DFT results

r2SCAN+rVV10 gives Sc,Ta co-doped antipolar orthorhombic Pbca Hf$_{0.5}$Zr$_{0.5}$O$_{2}$ with 12.5% Sc and 12.5% Ta on the cation sites (0 GPa, Hf$_{12}$Zr$_{12}$Sc$_{4}$Ta$_{4}$O$_{64}$ quasirandom supercell, single configuration) a mean q$_{B}$(Sc) of 2.13 e, a mean q$_{B}$(Hf) of 2.73 e, a mean q$_{B}$(Zr) of 2.69 e, a mean q$_{B}$(Ta) of 3.04 e and a mean q$_{B}$(O) of -1.34 e.
r2SCAN+rVV10 predicts that P42/nmc-phase HfO$_{2}$ whose cation sites are 6.25% Sc and whose O sites are 1.56% vacant, the vacancies compensating the dopant (in-plane lattice fixed to the polar phase's (001) plane at -2% biaxial strain, most stable orientation of this phase, one Hf$_{30}$Sc$_{2}$O$_{63}$ special quasirandom structure) has a mean q$_{B}$(Sc) of 2.12 e, a mean q$_{B}$(Hf) of 2.74 e and a mean q$_{B}$(O) of -1.37 e.
r2SCAN+rVV10 gives polar Pca2₁ HfO$_{2}$ with cation-site fractions of 3.12% Sc and 3.12% Ta (0 GPa, Hf$_{30}$ScTaO$_{64}$ quasirandom supercell, single configuration) a mean q$_{B}$(Sc) of 2.14 e, a mean q$_{B}$(Hf) of 2.73 e, a mean q$_{B}$(Ta) of 3.04 e and a mean q$_{B}$(O) of -1.36 e.
r2SCAN+rVV10 gives P42/nmc-phase Hf$_{0.5}$Zr$_{0.5}$O$_{2}$ whose cation sites are 12.5% Sc and whose O sites are 3.12% vacant, the vacancies compensating the dopant (in-plane lattice fixed to the polar phase's (111) plane at +2% biaxial strain, most stable orientation of this phase, one Hf$_{14}$Zr$_{14}$Sc$_{4}$O$_{62}$ special quasirandom structure) (remark: the tetragonal cell is distorted, and is tetragonal only on average) a mean q$_{B}$(Sc) of 2.12 e, a mean q$_{B}$(Hf) of 2.73 e, a mean q$_{B}$(Zr) of 2.69 e and a mean q$_{B}$(O) of -1.36 e.
r2SCAN+rVV10 predicts that Sc-Nb co-doped m-ZrO$_{2}$ (P21/c), 6.25 cat% Sc and 6.25 cat% Nb (0 GPa, Zr$_{28}$Sc$_{2}$Nb$_{2}$O$_{64}$ quasirandom supercell, single configuration) has a mean q$_{B}$(Sc) of 2.13 e, a mean q$_{B}$(Zr) of 2.68 e, a mean q$_{B}$(Nb) of 2.88 e and a mean q$_{B}$(O) of -1.33 e.
r2SCAN+rVV10 gives the P21/c monoclinic phase of Hf$_{0.5}$Zr$_{0.5}$O$_{2}$ with Sc dopants at 18.8% of cation sites and charge-neutralizing O vacancies at 4.69% of sites (0 GPa, Hf$_{13}$Zr$_{13}$Sc$_{6}$O$_{61}$ quasirandom supercell, single configuration) a mean q$_{B}$(Sc) of 2.11 e, a mean q$_{B}$(Hf) of 2.71 e, a mean q$_{B}$(Zr) of 2.67 e and a mean q$_{B}$(O) of -1.36 e.
r2SCAN+rVV10 gives scandium and fluorine co-doped monoclinic HfO$_{2}$ (P21/c) with cation-site and anion-site dopant fractions of 3.12% and 1.56% respectively (0 GPa, Hf$_{31}$ScO$_{63}$F quasirandom supercell, single configuration) a mean q$_{B}$(Sc) of 2.14 e, a mean q$_{B}$(Hf) of 2.72 e, a mean q$_{B}$(O) of -1.36 e and a mean q$_{B}$(F) of -0.81 e.
r2SCAN+rVV10 gives a Pbcn-phase HfO$_{2}$ supercell with substitutional doping of 6.25 Sc per 100 cations and 3.12 F per 100 anions (0 GPa, Hf$_{30}$Sc$_{2}$O$_{62}$F$_{2}$ quasirandom supercell, single configuration) a mean q$_{B}$(Sc) of 2.15 e, a mean q$_{B}$(Hf) of 2.74 e, a mean q$_{B}$(O) of -1.37 e and a mean q$_{B}$(F) of -0.82 e.
r2SCAN+rVV10 gives ZrO$_{2}$ (polar orthorhombic, Pca2_1) with Sc on 6.25% of cation sites and O-site vacancies of which 1.56% of O sites are compensating and 1.56% uncompensated (0 GPa, Zr$_{30}$Sc$_{2}$O$_{62}$ quasirandom supercell, single configuration) a mean q$_{B}$(Sc) of 2.12 e, a mean q$_{B}$(Zr) of 2.65 e and a mean q$_{B}$(O) of -1.35 e.
r2SCAN+rVV10 gives h-BN-like bulk AlN (layers kept flat) with 50 cat.% Sc overall and alternating Sc-containing and Sc-free basal planes (unstrained Al$_{24}$Sc$_{24}$N$_{48}$ supercell) a mean q$_{B}$(Sc) of 1.89 e, a mean q$_{B}$(Al) of 2.48 e and a mean q$_{B}$(N) of -2.19 e.
r2SCAN+rVV10 predicts that the P21/c monoclinic phase of ZrO$_{2}$ with Sc dopants at 6.25% of cation sites and charge-neutralizing O vacancies at 1.56% of sites (in-plane lattice fixed to the polar phase's (001) plane at 0% biaxial strain, most stable orientation of this phase, one Zr$_{30}$Sc$_{2}$O$_{63}$ special quasirandom structure) has a mean q$_{B}$(Sc) of 2.11 e, a mean q$_{B}$(Zr) of 2.68 e and a mean q$_{B}$(O) of -1.34 e.
r2SCAN+rVV10 predicts that P42/nmc-phase Hf$_{0.5}$Zr$_{0.5}$O$_{2}$ whose cation sites are 6.25% Sc and whose O sites are 1.56% vacant, the vacancies compensating the dopant (in-plane lattice fixed to the polar phase's (111) plane at +1% biaxial strain, most stable orientation of this phase, one Hf$_{15}$Zr$_{15}$Sc$_{2}$O$_{63}$ special quasirandom structure) has a mean q$_{B}$(Sc) of 2.13 e, a mean q$_{B}$(Hf) of 2.73 e, a mean q$_{B}$(Zr) of 2.69 e and a mean q$_{B}$(O) of -1.36 e.